First-principles data

gas-phase dissociative electron attachment e⁻ + Ti(NMe2)3 → Ti(NMe2)2 + NMe2⁻ / PBE0-D3(BJ)//ωB97X-D3(BJ) (remark: not checked against measurements) / thermochemical threshold at 0 K 3.04 eV
loss of H⁻ from TeH(NCO) on gas-phase electron attachment to leave neutral Te(NCO) / r2SCAN-D4//ωB97X-D3(BJ) (remark: not checked against measurements) / thermochemical threshold at 0 K 1.84 eV
gas-phase dissociative ionization e⁻ + GaMe(NMe3) → GaMe + NMe3⁺ + 2 e⁻ / PBE0-D3(BJ)//ωB97X-D3(BJ) (remark: not checked against measurements) / thermochemical threshold at 0 K 8.04 eV
gas-phase dissociative ionization e⁻ + Ag(MeCp) → Ag + MeCp⁺ + 2 e⁻ / B2GP-PLYP-D3(BJ)//ωB97X-D3(BJ) (remark: not checked against measurements; a ground state's spin is unsure) / thermochemical threshold at 0 K 9.40 eV